{"formula": "Pt3Au2Ga8", "sg": "Cmmm", "xc": "r2SCAN", "colour CIELAB (L*)": 83, "colour CIELAB (a*)": -1, "colour CIELAB (b*)": 3, "colour CIELAB (C*)": 3}
{"formula": "MgPd3Al3", "sg": "No. 166", "xc": "r2SCAN", "colour CIELAB (L*)": 82, "colour CIELAB (a*)": 12, "colour CIELAB (b*)": 27, "colour CIELAB (C*)": 30}
{"formula": "FeGeP6", "sg": "No. 12", "xc": "r2SCAN", "colour CIELAB (L*)": 73, "colour CIELAB (a*)": 1, "colour CIELAB (b*)": -3, "colour CIELAB (C*)": 3}
{"formula": "Nb3AsSe3", "sg": "P63/m", "xc": "r2SCAN", "colour CIELAB (L*)": 69, "colour CIELAB (a*)": 0.00, "colour CIELAB (b*)": 3, "colour CIELAB (C*)": 3}
{"formula": "Pr7Ni3", "sg": "No. 186", "xc": "r2SCAN", "colour CIELAB (L*)": 83, "colour CIELAB (a*)": -2, "colour CIELAB (b*)": 1, "colour CIELAB (C*)": 3}
{"formula": "CaThGa3", "sg": "No. 63", "xc": "r2SCAN", "colour CIELAB (L*)": 78, "colour CIELAB (a*)": -1, "colour CIELAB (b*)": -1, "colour CIELAB (C*)": 1}
{"formula": "EuScAs", "sg": "No. 139", "xc": "r2SCAN", "colour CIELAB (L*)": 63, "colour CIELAB (a*)": 4, "colour CIELAB (b*)": -9, "colour CIELAB (C*)": 10}
{"formula": "Ca3Au4Zn2In2", "sg": "No. 164", "xc": "r2SCAN", "colour CIELAB (L*)": 81, "colour CIELAB (a*)": 4, "colour CIELAB (b*)": -1, "colour CIELAB (C*)": 4}
{"formula": "TiNb11", "sg": "No. 65", "xc": "r2SCAN", "colour CIELAB (L*)": 78, "colour CIELAB (a*)": 2, "colour CIELAB (b*)": -3, "colour CIELAB (C*)": 3}
{"formula": "La5ZnAl4", "sg": "P4/mmm", "xc": "r2SCAN", "colour CIELAB (L*)": 81, "colour CIELAB (a*)": 0.00, "colour CIELAB (b*)": -8, "colour CIELAB (C*)": 8}
{"formula": "Sc2RhSi3", "sg": "No. 194", "xc": "r2SCAN", "colour CIELAB (L*)": 78, "colour CIELAB (a*)": 1, "colour CIELAB (b*)": 3, "colour CIELAB (C*)": 3}
{"formula": "CoRhTe6", "sg": "No. 148", "xc": "r2SCAN", "colour CIELAB (L*)": 83, "colour CIELAB (a*)": 0.00, "colour CIELAB (b*)": 0.00, "colour CIELAB (C*)": 0.00}
{"formula": "La2Rh4Sn3Ge", "sg": "No. 115", "xc": "r2SCAN", "colour CIELAB (L*)": 75, "colour CIELAB (a*)": -3, "colour CIELAB (b*)": 3, "colour CIELAB (C*)": 5}
{"formula": "Sr5Ag2Sn", "sg": "No. 140", "xc": "r2SCAN", "colour CIELAB (L*)": 78, "colour CIELAB (a*)": 0.00, "colour CIELAB (b*)": 6, "colour CIELAB (C*)": 6}
{"formula": "Mg9ZnGa2", "sg": "P4/mmm", "xc": "r2SCAN", "colour CIELAB (L*)": 93, "colour CIELAB (a*)": 2, "colour CIELAB (b*)": 1, "colour CIELAB (C*)": 2}
{"formula": "Hf2Ni6Ga", "sg": "P-3m1", "xc": "r2SCAN", "colour CIELAB (L*)": 82, "colour CIELAB (a*)": -1, "colour CIELAB (b*)": 4, "colour CIELAB (C*)": 4}